DFT results

orthorhombic Ca3InN3 (#63) was studied in HSE06 hybrid DFT, where its theoretical band-gap energy equals 0.94 eV.
Within r2SCAN+rVV10, monoclinic SbSn2Te3Y6 (#12) is found to have a C44 of 63.3 GPa, a C55 of 32.1 GPa, a C66 of 28.4 GPa, a C15 of 16.1 GPa, a C25 of -7.9 GPa and a C35 of -6.5 GPa.